At the one-shot HSE06 on r²SCAN+rVV10 orbitals and geometries level, a free-standing (101) film of 8 cation layers cut from polar orthorhombic (Pca21) Hf0.5Zr0.5O2 (polar axis c, Hf and Zr in alternate planes, with 4 H2O taken up on each face per 37 Å² cell) (remark: not checked against measurements; it may have no barrier to the lower form; some molecules are loosely bound and turn easily; sensitive to the arrangement of H; only metastable; the k-mesh can miss a band edge) shows an EA (bulk band edge, positive polar face) of -0.56 eV and an electron affinity of the P− face measured from the bulk EC of 1.68 eV. At the PW6B95-D3(BJ) on a saddle from the learned potential OrbMol-v2 level, the vapor-phase conversion of Ni(CO)3 into NiHCl(CO)3 via HCl oxidative addition (remark: not checked against measurements; DFT didn't confirm this saddle) shows a singlet transition-state energy without ZPE relative to the free reactants of 64.0 kJ/mol. According to optB88-vdW//rev-vdW-DF2, the fragmentation of adsorbed MoF6 into adsorbed MoF5 and one fluorine adatom on the Si-terminated (112) face of tetragonal MoSi2 with silicon predeposited at an areal density of 16.9 atoms/nm² (1.24 nm² surface supercell) (remark: the same calculation in rev-vdW-DF2 missed its lab check on clean surfaces' barriers; the surface itself rearranges; the layer rearranges into a lower form than its reference; an adsorbed state may be short-lived; a ligand has nearly left the adsorbed molecule; the layer has a lower arrangement that the search missed; counts from the reactant's rearranged layer; only an estimate, as no saddle converged; further bonds break past the saddle) has an Ea of the reverse step, with the products adsorbed apart as the reference of 0.66 eV. According to r²SCAN, an O atom (bonded to 4 Zn; 2.91 Å from the defect) at an O vacancy holding two H (charge +2; as one H on metal and a hydroxyl; the missing O was bonded to 4 Zn; nearest metals Zn at 2.1 Å, Zn at 2.2 Å, Zn at 2.3 Å, Zn at 2.8 Å and Zn at 3.7 Å) in a-GaZnO (Ga:Zn = 1:5) (remark: not checked against measurements; a learned potential made the glass; without the cell's charged background, about 0.2 eV higher per unit of positive charge; with the core hole its sign may differ) has an initial-state ΔBE(O 1s) vs. the O mean in the defect-free film of -0.05 eV and an O 1s BE shift (initial state only, same atom, defective minus pristine) of 0.21 eV. According to RPBE-D3//r²SCAN+rVV10, octafluorocyclobutane adsorbed on β-Si3N4(0001) with 6.0 NH2 and 6.0 NH per nm² (coverage 0.67 per nm², intact) (remark: not checked against measurements) has an E_slab+ads − E_slab − E_ads,free of -0.12 eV. At the binary-encounter-Bethe (BEB) theory on Hartree-Fock orbitals with an ωB97M-V threshold level, gaseous BCl2(NH2) (name: aminodichloroborane) (remark: not checked against measurements) shows a total ionization cross section at an incident electron energy of 12 eV of 0.100 Å², a total ionization cross section at an incident electron energy of 15 eV of 1.08 Å², a total ionization cross section at an incident electron energy of 20 eV of 3.35 Å², a total ionization cross section at an incident electron energy of 30 eV of 6.67 Å², a total ionization cross section at an incident electron energy of 50 eV of 9.48 Å² and a total ionization cross section at an incident electron energy of 70 eV of 10.1 Å². According to r²SCAN+rVV10, Mo(CO)6 adsorption on diamond(100)-(2 × 1) with both dimer atoms each bearing one H (adsorbed as the whole molecule, 0.99 per square nanometre) has a smallest interatomic distance between non-bonded adsorbate O and surface H atoms of 2.63 Å. According to a collision-limit estimate on CCSD(T)//PBE0-D3(BJ), the gas-phase reaction SiF3(OMe) → SiF3 + OMe (remark: not checked against measurements) has an upper-limit estimate of log10(k∞ / s⁻¹) at T = 200 °C of -40.0, an upper-limit estimate of log10(k∞ / s⁻¹) at T = 300 °C of -29.7 and an upper-limit estimate of log10(k∞ / s⁻¹) at T = 400 °C of -22.5. At the HSE06 level, H_i in a-In-Ga-Zn-O (In:Ga:Zn = 1:1:4) (average over 9 sites with 2 Zn around the site) (remark: a learned potential made the glass; probably too shallow; leaves out levels buried in the valence band) shows an occupied Kohn-Sham level of H relative to the CBM, charge state -1 of -1.96 eV. According to transition-state theory with Eckart tunneling on r²SCAN-D4//ωB97X-D3(BJ), the addition reaction WO2Cl2 + H2O → WO(OH)2Cl2 in the gas phase (remark: not checked against measurements; may be far slower at low pressure) has a log₁₀ of the rate coefficient in cm³ molecule⁻¹ s⁻¹ at 100 °C in the high-pressure limit of -18.1, a log₁₀ of the rate coefficient in cm³ molecule⁻¹ s⁻¹ at 200 °C in the high-pressure limit of -17.2, a log₁₀ of the rate coefficient in cm³ molecule⁻¹ s⁻¹ at 300 °C in the high-pressure limit of -16.6 and a log₁₀ of the rate coefficient in cm³ molecule⁻¹ s⁻¹ at 400 °C in the high-pressure limit of -16.2. According to RPBE on rescaled rev-vdW-DF2 geometries, outward hopping of atomic H at the Rh(110) facet (1.6 H atoms/nm², from the lowest-energy site at a depth of 2.15–4.3 Å to the lowest-energy site within 2.15 Å below the surface) has an overall ΔE‡ (no ZPE correction) of 0.34 eV. According to r²SCAN, the C-Ge pair (C(Si)–Ge(Si)) in 4H-SiC (4H polytype, charge 0, Cs symmetry, local vibrational mode: the 4th highest of 4, mainly a stretch of C-C, in a phonon gap) (remark: its lab check passed, but had no case like this) has a harmonic isotope shift ν(¹³C) − ν(¹²C) for substitution of the defect C atom of -3.4 1/cm and a ¹²C→¹³C isotope shift of the harmonic frequency for one C atom 1.68 Å from the defect's C of -12.1 1/cm.